Calculated properties

Sc2InBN4 [P2/m] / B3LYP / calculated electronic band gap: 1.70 eV
SiC [P63/mmc] / HSE06@PBE / calculated electronic band gap: 1.37 eV [expt.: SiC (6H): band gap 3.02 eV (below 5 K)]